crystal  symmetry  case  theory  adsorption energy of whole H2 in r2SCAN [eV]
gadolinium orthogallate (GdGaO₃)  Pnma  (1 2 1) facet  r2SCAN  -0.14
cerium(III) telluride (Ce₂Te₃)  Pnma  (1 0 0) facet  r2SCAN  -0.11
LaVO4  I41/a  (001) surface  r2SCAN  -0.11
Fe₃GaN(101̄1)  R3̄m  -  r2SCAN  -0.31
Sc₆S₅(1 0 1̄)  C2/m  -  r2SCAN  -0.18
Nb₅Te₄(1 1 0)  I4/m  -  r2SCAN  -0.32
CuAsO₄(1 1 0)  C2/c  -  r2SCAN  -0.07
In2S3  R-3c  (01-12) surface  r2SCAN  -0.06